Calculated properties

- S at an O vacancy near the interface of a HfO2/SiO2 stack on Si(001), 0.1 Å into the amorphous SiO2 from interface 1, the upper (001) face of Si against SiO2: DFT-HSE06 (remark: one site in one model; one charge is only metastable; the defect moves or rebonds away from this site; includes a wider rearrangement of the stack; this method missed its lab check) thermodynamic transition level ε(+2/0) relative to the Si valence band maximum -1.08 eV, thermodynamic transition level ε(+1/0) relative to the Si valence band maximum -2.49 eV